Calculated properties

Compound & Space group & Case & Method & Result \\
\hline
Na4NbO5 & P-1, no. 2 & start: HSE06 & G₀W₀@HSE06 & G0W0 quasiparticle band gap with an HSE06 starting point 3.79 eV; smallest direct QP gap between same-spin bands from one-shot GW on HSE06 3.85 eV; spin splitting of the conduction band edge (HSE06+G0W0) 3.48 eV; exchange splitting of the valence band maximum from G0W0 on top of HSE06 0.13 eV \\
CuMgMnGaO4 & I-4, no. 82 & start: HSE06 & G₀W₀@HSE06 & G0W0 quasiparticle band gap with an HSE06 starting point 1.79 eV; smallest direct QP gap between same-spin bands from one-shot GW on HSE06 1.86 eV; spin splitting of the conduction band edge (HSE06+G0W0) 0.00 eV; exchange splitting of the valence band maximum from G0W0 on top of HSE06 0.00 eV \\
FeTi5O12 & F222, no. 22 & start: HSE06 & G₀W₀@HSE06 & G0W0 quasiparticle band gap with an HSE06 starting point 2.24 eV; spin splitting of the conduction band edge (HSE06+G0W0) 0.00 eV; exchange splitting of the valence band maximum from G0W0 on top of HSE06 0.00 eV \\
CuMnAsO4 & Cmcm, no. 63 & start: HSE06 & G₀W₀@HSE06 & G0W0 quasiparticle band gap with an HSE06 starting point 2.39 eV; smallest direct QP gap between same-spin bands from one-shot GW on HSE06 2.98 eV; spin splitting of the conduction band edge (HSE06+G0W0) 0.00 eV; exchange splitting of the valence band maximum from G0W0 on top of HSE06 0.00 eV \\
Fe3MoO6 & R-3 & start: HSE06 & G₀W₀@HSE06 & G0W0 quasiparticle band gap with an HSE06 starting point 1.08 eV; smallest direct QP gap between same-spin bands from one-shot GW on HSE06 1.32 eV; spin splitting of the conduction band edge (HSE06+G0W0) 1.85 eV; exchange splitting of the valence band maximum from G0W0 on top of HSE06 2.15 eV \\
Cu3MnInSnO6 & C2, no. 5 & start: HSE06 & G₀W₀@HSE06 & G0W0 quasiparticle band gap with an HSE06 starting point 2.43 eV; smallest direct QP gap between same-spin bands from one-shot GW on HSE06 2.43 eV; spin splitting of the conduction band edge (HSE06+G0W0) 0.00 eV; exchange splitting of the valence band maximum from G0W0 on top of HSE06 0.00 eV \\
CuAs2O6 & C2/m, no. 12 & start: HSE06 & G₀W₀@HSE06 & G0W0 quasiparticle band gap with an HSE06 starting point 5.05 eV; smallest direct QP gap between same-spin bands from one-shot GW on HSE06 5.13 eV; spin splitting of the conduction band edge (HSE06+G0W0) 0.00 eV; exchange splitting of the valence band maximum from G0W0 on top of HSE06 0.00 eV \\
Cu2Cd3O5 & C2/c, no. 15 & start: HSE06 & G₀W₀@HSE06 & G0W0 quasiparticle band gap with an HSE06 starting point 1.44 eV; smallest direct QP gap between same-spin bands from one-shot GW on HSE06 1.73 eV; spin splitting of the conduction band edge (HSE06+G0W0) 0.18 eV; exchange splitting of the valence band maximum from G0W0 on top of HSE06 0.66 eV \\
Li4NbO5 & P-1, no. 2 & start: HSE06 & G₀W₀@HSE06 & G0W0 quasiparticle band gap with an HSE06 starting point 2.82 eV; smallest direct QP gap between same-spin bands from one-shot GW on HSE06 2.86 eV; spin splitting of the conduction band edge (HSE06+G0W0) 3.99 eV; exchange splitting of the valence band maximum from G0W0 on top of HSE06 0.24 eV \\
FeVO3 & P21/c, no. 14 & start: HSE06 & G₀W₀@HSE06 & G0W0 quasiparticle band gap with an HSE06 starting point 1.67 eV; smallest direct QP gap between same-spin bands from one-shot GW on HSE06 1.69 eV; spin splitting of the conduction band edge (HSE06+G0W0) 1.78 eV; exchange splitting of the valence band maximum from G0W0 on top of HSE06 1.75 eV \\
MgInMoO4 & Imma, no. 74 & start: HSE06 & G₀W₀@HSE06 & G0W0 quasiparticle band gap with an HSE06 starting point 2.20 eV; smallest direct QP gap between same-spin bands from one-shot GW on HSE06 2.40 eV; spin splitting of the conduction band edge (HSE06+G0W0) 0.00 eV; exchange splitting of the valence band maximum from G0W0 on top of HSE06 0.00 eV \\
Mn2TaMoO6 & R3 & start: HSE06 & G₀W₀@HSE06 & G0W0 quasiparticle band gap with an HSE06 starting point 3.49 eV; smallest direct QP gap between same-spin bands from one-shot GW on HSE06 3.95 eV; spin splitting of the conduction band edge (HSE06+G0W0) 0.42 eV; exchange splitting of the valence band maximum from G0W0 on top of HSE06 1.07 eV \\
GeVO3 & R-3, no. 148 & start: HSE06 & G₀W₀@HSE06 & G0W0 quasiparticle band gap with an HSE06 starting point 3.08 eV; smallest direct QP gap between same-spin bands from one-shot GW on HSE06 3.23 eV; spin splitting of the conduction band edge (HSE06+G0W0) 0.00 eV; exchange splitting of the valence band maximum from G0W0 on top of HSE06 0.00 eV \\
Mn3MoO6 & R3, no. 146 & start: HSE06 & G₀W₀@HSE06 & G0W0 quasiparticle band gap with an HSE06 starting point 2.18 eV; smallest direct QP gap between same-spin bands from one-shot GW on HSE06 2.24 eV; spin splitting of the conduction band edge (HSE06+G0W0) 0.17 eV; exchange splitting of the valence band maximum from G0W0 on top of HSE06 0.35 eV \\
Fe3Ta2Mo2O12 & P1 & start: HSE06 & G₀W₀@HSE06 & G0W0 quasiparticle band gap with an HSE06 starting point 1.66 eV; smallest direct QP gap between same-spin bands from one-shot GW on HSE06 1.73 eV; spin splitting of the conduction band edge (HSE06+G0W0) 0.82 eV; exchange splitting of the valence band maximum from G0W0 on top of HSE06 2.11 eV \\
Cu2Zn2MnSnO6 & Pm, no. 6 & start: HSE06 & G₀W₀@HSE06 & G0W0 quasiparticle band gap with an HSE06 starting point 2.37 eV; smallest direct QP gap between same-spin bands from one-shot GW on HSE06 2.47 eV; spin splitting of the conduction band edge (HSE06+G0W0) 0.00 eV; exchange splitting of the valence band maximum from G0W0 on top of HSE06 0.00 eV \\